When HfMo₂Be₉ (space group R3̄m) is calculated with r²SCAN, the states at the Fermi level is 0.092 per eV per atom.

When CuNi₂Co₃S₈ (space group R3m) is calculated with r²SCAN, the states at the Fermi level is 0.49 per eV per atom.

We ran r²SCAN on ScMg3Pd3 (space group R3m) and found that its states at the Fermi level is 0.33 per eV per atom.

When BaCu (space group P63/mmc) is calculated with r2SCAN+rVV10, the states at the Fermi level is 0.51 per eV per atom.

We ran r²SCAN on AgGaAl₄ (space group P2₁/m) and found that its states at the Fermi level is 0.36 per eV per atom.

We ran r²SCAN on Sr3Mg3Al8 (space group Immm) and found that its states at the Fermi level is 0.28 per eV per atom.

When ZrCo₂Ni₄ (space group I4/mmm) is calculated with r²SCAN, the states at the Fermi level is 0.87 per eV per atom.

When CaPt₄Al₆ (space group P6̄m2) is calculated with r²SCAN, the states at the Fermi level is 0.41 per eV per atom.